amorphous SiO<sub>2</sub> with 4.1 OH nm⁻² after the reaction O-H* + MoO<sub>2</sub>Br<sub>2</sub> → O-MoO<sub>2</sub>Br* + HBr, reaction MoO2Br* + H2 → MoHO2* + HBr, 1.45 nm² slab cell, gas phase at 10 Pa by transition-state theory on rev-vdW-DF2//r²SCAN+rVV10 (remark: not checked against measurements; no saddle was found; one patch of a glass that a learned potential made; the reference surface relaxed to a lower form; the slab has a lower form) → log10 of the net rate per site in s⁻¹ at 150 °C, ignoring competing reactions -11.0, log10 of the net rate per site in s⁻¹ at 250 °C, ignoring competing reactions -8.0, log10 of the net rate per site in s⁻¹ at 350 °C, ignoring competing reactions -6.1, log10 of the net rate per site in s⁻¹ at 450 °C, ignoring competing reactions -4.7
a-Si<sub>3</sub>N<sub>4</sub> surface bearing 4.3 NH<sub>2</sub> groups and 4.3 NH groups per nm², reaction [C2H3O2]* + Mo(C6H6)2 → [C2H3O2]Mo(C6H6)* + C6H6 at a full inhibitor layer of acetic acid (bound by AcOH + NH2* → C2H3O2* + NH3; 4.3 per nm²), 1.16 nm² slab cell, gas phase at 10 Pa by transition-state theory on HSE06-D3(BJ)//r²SCAN+rVV10 (remark: not checked against measurements; a structure isn't fully relaxed; from a constrained structure, not a true saddle; its edge-sharing tetrahedra may be unusually reactive; one patch of a glass that a learned potential made; the product can fall back, so it assumes a further step that takes 1 s; the slab has a lower form; the true top may be higher; with estimated vibrations) → log10 of the net rate per site in s⁻¹ at 150 °C, ignoring competing reactions -15.1, log10 of the net rate per site in s⁻¹ at 250 °C, ignoring competing reactions -12.3, log10 of the net rate per site in s⁻¹ at 350 °C, ignoring competing reactions -9.9